MgCr2Pt9 (Cmmm) | DFT-r2SCAN | magnetic moment per atom: 0.00 Bohr magnetons per atom
Sr₅Pt₂Cu₂Sb₄Cl₂ (R3̄m, rhombohedral) | r2SCAN+rVV10 | magnetic moment per atom: 0.00 Bohr magnetons per atom
B₁₁C₁₂N₉ (P6̄m2, hexagonal) | DFT-r2SCAN | magnetic moment per atom: 0.00 Bohr magnetons per atom
HfCo₂Zn (Fm3̄m, cubic) | DFT-r2SCAN | magnetic moment per atom: 0.00 Bohr magnetons per atom
Li₁₇Mg₁₈Ni₄ (I4/mmm, tetragonal) | DFT-r2SCAN (remark: the magnetic order is undecided) | magnetic moment per atom: 0.00 Bohr magnetons per atom
BiGeBO5 (P31) | DFT-r2SCAN | magnetic moment per atom: 0.00 Bohr magnetons per atom
CaMg₂Pt (Pnma, orthorhombic) | DFT-r2SCAN | magnetic moment per atom: 0.00 Bohr magnetons per atom
Nb₂WB₂ (P4/mbm, tetragonal) | DFT-PBEsol | magnetic moment per atom: 0.00 Bohr magnetons per atom
boron arsenate (C222₁, orthorhombic) | DFT-r2SCAN | magnetic moment per atom: 0.00 Bohr magnetons per atom
Ni2Pt (Immm) | DFT-r2SCAN | magnetic moment per atom: 0.67 Bohr magnetons per atom
Ga4SeS3 (P63/mmc) | DFT-HSE06 | magnetic moment per atom: 0.00 Bohr magnetons per atom
ThCr2Si2-type LaCo₂P₂ (I4/mmm, tetragonal) | DFT-r2SCAN (remark: the magnetic order is undecided) | magnetic moment per atom: 0.00 Bohr magnetons per atom [expt.: saturation moment per atom = 0.16 μB]
Si₅As₃H (P3̄m1, trigonal) | DFT-r2SCAN | magnetic moment per atom: 0.00 Bohr magnetons per atom
K2ZnMo2O8 (P-3m1) | DFT-r2SCAN | magnetic moment per atom: 0.00 Bohr magnetons per atom
Y₃O₃TeI (P4/nmm, tetragonal) | DFT-r2SCAN | magnetic moment per atom: 0.00 Bohr magnetons per atom
Zr₂Co₂Ga₃Al₇ (I4mm, tetragonal) | DFT-r2SCAN | magnetic moment per atom: 0.00 Bohr magnetons per atom
Nd₂NiSn (Cmcm, orthorhombic) | DFT-PBEsol (remark: 4f moments left out) | magnetic moment per atom: 0.00 Bohr magnetons per atom
CoTa₂Te₆ (C2/m, monoclinic) | r2SCAN+rVV10 (remark: the magnetic order is undecided) | magnetic moment per atom: 0.00 Bohr magnetons per atom
Pt₂Al (I4/mmm, tetragonal) | DFT-r2SCAN | magnetic moment per atom: 0.00 Bohr magnetons per atom
Mo15Sn2Bi2 (P4/mmm) | r2SCAN+rVV10 | magnetic moment per atom: 0.00 Bohr magnetons per atom
Ru₅ZnAl₇ (I4mm, tetragonal) | DFT-PBEsol | magnetic moment per atom: 0.00 Bohr magnetons per atom
NaTlAs4O12 (C2/m) | r2SCAN+rVV10 | magnetic moment per atom: 0.00 Bohr magnetons per atom
YCu₃O₆ (I4₁/a, tetragonal) | HSEsol | magnetic moment per atom: 0.00 Bohr magnetons per atom
Ti₃GeO₈ (C222, orthorhombic) | DFT-r2SCAN | magnetic moment per atom: 0.00 Bohr magnetons per atom